Calculated properties

aqueous conversion of [Sr(NO3)(OH)(H2O)6] (tricapped trigonal prismatic, singlet, ligand bound by 2 O) to [Sr(NO3)(OH)(H2O)5] (dodecahedral, singlet, ligand bound by 2 O), balanced by liquid water; ligand, in any protonation state: nitrate by ωB97M-V/SMD//B3LYP-D4 with 12 explicit outer waters and a learned potential's vibrations (remark: not checked against measurements; unsure by about 10 kJ/mol) => ΔG° at 25 °C 8.0 kJ mol⁻¹
aqueous conversion of [As(C3H2O4)(OH)2]⁻ (seesaw, singlet, ligand bound by 2 carboxyl O) to [As(C3H2O4)(OH)2]⁻ (trigonal pyramidal, singlet, ligand bound by 1 carboxyl O), ligand, in any protonation state: malonate by LC-ωPBE-D3(BJ)/SMD//B3LYP-D4 with no outer waters (remark: not checked against measurements) => ΔG° at 25 °C 6.4 kJ mol⁻¹
aqueous conversion of [CeF3(OH)(H2O)2]⁻ (roughly octahedral, doublet) to [CeF3(OH)]⁻ (tetrahedral, doublet), mass-balanced with liquid-phase water by LC-ωPBE-D3(BJ)/SMD//B3LYP-D4 with no outer waters (remark: not checked against measurements) => ΔG° at 25 °C -14.6 kJ mol⁻¹
aqueous conversion of [Hf(C6H4O2)2(OH)(H2O)2]⁻ (pentagonal bipyramidal, singlet, ligand bound by 4 phenolic O) to [Hf(C6H4O2)2(OH)(H2O)]⁻ (octahedral, singlet, ligand bound by 4 phenolic O), balanced by liquid water; ligand, in any protonation state: catecholate by PBE0-D3(BJ)/SMD//B3LYP-D4 with no outer waters (remark: not checked against measurements) => ΔG° at 25 °C -6.1 kJ mol⁻¹
aqueous conversion of [Cu(C5H7O2)2]⁻ (distorted trigonal planar, singlet, ligand bound by 1 C and 2 carbonyl O) to [Cu(C5H7O2)2(H2O)]⁻ (seesaw, singlet, ligand bound by 3 carbonyl O), balanced by liquid water; ligand, in any protonation state: acetylacetonate by LC-ωPBE-D3(BJ)/SMD//B3LYP-D4 with no outer waters (remark: not checked against measurements) => ΔG° at 25 °C 42.8 kJ mol⁻¹
aqueous conversion of [TiF(OH)3(H2O)2]⁻ (distorted octahedral, doublet) to [TiF(OH)3]⁻ (tetrahedral, doublet), mass-balanced with liquid-phase water by LC-ωPBE-D3(BJ)/SMD//B3LYP-D4 with no outer waters (remark: not checked against measurements) => ΔG° at 25 °C -4.6 kJ mol⁻¹
the aqueous conversion of [Ge(H2PO4)2(OH)3]⁻ (trigonal bipyramidal, singlet, ligand bound by 2 phosphoryl O, protonated at phosphoryl O ×4) to [Ge(HPO4)(H2PO4)(OH)2(H2O)]⁻ (trigonal bipyramidal, singlet, ligand bound by 2 phosphoryl O, protonated at phosphoryl O ×3), balanced by liquid water; ligand, in any protonation state: phosphate by ωB97M-V/SMD//B3LYP-D4 with no outer waters (remark: not checked against measurements) => ΔG° at 25 °C 2.7 kJ mol⁻¹
the aqueous conversion of [Sc(H2PO4)2(H2O)4]⁺ (octahedral, singlet, ligand bound by 2 phosphoryl O, protonated at phosphoryl O ×4) to [Sc(H2PO4)2(H2O)5]⁺ (capped trigonal prismatic, singlet, ligand bound by 2 phosphoryl O, protonated at phosphoryl O ×4), balanced by liquid water; ligand, in any protonation state: phosphate by ωB97M-V/SMD//B3LYP-D4 with no outer waters (remark: not checked against measurements) => ΔG° at 25 °C 7.3 kJ mol⁻¹
aqueous conversion of [Ca(NH2OH)(OH)(H2O)6]⁺ (dodecahedral, singlet, ligand bound by 1 amine N, protonated at O on N) to [Ca(NH2OH)(OH)(H2O)4]⁺ (octahedral, singlet, ligand bound by 1 amine N, protonated at O on N), balanced by liquid water; ligand, in any protonation state: hydroxylamine by r2SCAN-D4/SMD//B3LYP-D4 with no outer waters (remark: not checked against measurements) => ΔG° at 25 °C -1.4 kJ mol⁻¹
aqueous conversion of [WO3(C3H4O3)]²⁻ (distorted trigonal bipyramidal, singlet, ligand bound by 1 alcohol O and 1 carboxyl O) to [WO2(C3H4O3)(OH)2]²⁻ (octahedral, singlet, ligand bound by 1 alcohol O and 1 carboxyl O), balanced by liquid water; ligand, in any protonation state: L-lactate by PBE0-D3(BJ)/SMD//B3LYP-D4 with no outer waters (remark: not checked against measurements) => ΔG° at 25 °C 20.3 kJ mol⁻¹
aqueous conversion of [Sn(C6H6O7)(H2O)2] (square pyramidal, singlet, ligand bound by 1 alcohol OH and 2 carboxyl O, protonated at carboxyl O and coordinated alcohol O) to [Sn(C6H6O7)(H2O)2] (seesaw, singlet, ligand bound by 1 alcohol O and 1 carboxyl O, protonated at carboxyl O ×2), ligand, in any protonation state: citrate by ωB97M-V/SMD//B3LYP-D4 with 12 explicit outer waters and a learned potential's vibrations (remark: not checked against measurements; unsure by about 10 kJ/mol) => ΔG° at 25 °C 10.0 kJ mol⁻¹
aqueous conversion of [Hf(C4H6NO4)(OH)3(H2O)2] (distorted octahedral, singlet, ligand bound by 1 carboxyl O, protonated at amine N) to [Hf(C4H5NO4)(OH)2(H2O)] (octahedral, singlet, ligand bound by 1 amine N and 2 carboxyl O), balanced by liquid water; ligand, in any protonation state: L-aspartate by r2SCAN-D4/SMD//B3LYP-D4 with no outer waters (remark: not checked against measurements) => ΔG° at 25 °C 4.9 kJ mol⁻¹